DFT results

| Compound | Symmetry | Case | Theory | Remark | Result |
|---|---|---|---|---|---|
| trigonal InGeTe3 | P-31m | I_Te | DD-RSH-CAM | - | (+/0) thermodynamic transition level above the valence band edge 1.11 eV; (+/0) thermodynamic transition level below the conduction band edge 0.01 eV |
| β-La2WO6 | P212121 | (100) surface, ending in half a plane of La4O2 over 4 O | r²SCAN | - | surface energy per unit area 0.9 J/m^2 |
| cubic ordered Mg0.75Hg0.25S | P-43m | v_S | r2SCAN with HSE06 band edges | further charges may be stable | 0–0 transition energy for hole capture starting from charge state +1 1.95 eV; lattice reorganization energy λ (h⁺ capture, initial q = +1) 1.42 eV; ⟨ħω⟩ (h⁺ capture, initial q = +1) 15 meV; lower limit of the Huang-Rhys parameter for hole capture at q = +1 92.6; classical barrier height Eb for nonradiative h⁺ capture at q = +1 0.05 eV |
| trigonal FeTi3S6(10-10) | P-31c | terminated by half a layer of Fe2S4, with Ti3S4 beneath | r²SCAN | - | Fe magnetic moment (topmost sites, within atomic spheres) 3.04 μ_B |
| c-Si | - | F_i-Se_Si | r²SCAN | - | (+/0) thermodynamic transition level above the valence band edge 0.73 eV |
| monoclinic Cu2HfTe3(100) | C2/m | Cu-terminated, with Te beneath, from the bulk band edges | r²SCAN | - | ionization potential (IP) 4.5 eV |
| HfZrO4 | Pc | Al on Zr's site next to Y on Zr's site, an ordered alloy | PBE0 | the host may rearrange around Al_Zr–Y_Zr(+1) | (+/0) thermodynamic transition level above the valence band edge 0.90 eV |
| tetragonal NiRhP(111) | P4/nmm | P-terminated, with Rh beneath | r²SCAN | - | surface energy per unit area 1.6 J/m^2 |